crystal, system, method, remark, result
bare Ru(0001), "inhibitor layer of butanethiol (bound by BuSH → C4H9S* + ½ H2), 1.57 nm² cell", optB88-vdW//r2SCAN+rVV10, r2SCAN+rVV10 missed its lab check on layers' densities and losses, differential reaction energy per molecule between coverages of 0 and 0.6 nm⁻² -2.60 eV; differential reaction energy per molecule between coverages of 0.6 and 1.3 nm⁻² -2.53 eV; differential reaction energy per molecule between coverages of 1.3 and 1.9 nm⁻² -2.50 eV; differential reaction energy per molecule between coverages of 1.9 and 2.5 nm⁻² -2.48 eV; differential reaction energy per molecule between coverages of 2.5 and 3.8 nm⁻² -2.21 eV; differential reaction energy per molecule between coverages of 3.8 and 4.4 nm⁻² -2.13 eV
(001)-oriented monoclinic HfO2 with an aminated surface of 3.8 NH2 bridges and 3.8 OH bridges per nm², "inhibitor layer of aniline (bound by aniline + NH2* → C6H6N* + NH3), simulation cell cross-section 1.06 nm²", r2SCAN+rVV10, this method missed its lab check on layers' densities and losses; the slab has a lower form, differential reaction energy per molecule between coverages of 0 and 0.9 nm⁻² -0.04 eV; differential reaction energy per molecule between coverages of 0.9 and 1.9 nm⁻² -0.12 eV; differential reaction energy per molecule between coverages of 1.9 and 2.8 nm⁻² -0.12 eV; differential reaction energy per molecule between coverages of 2.8 and 3.8 nm⁻² -0.22 eV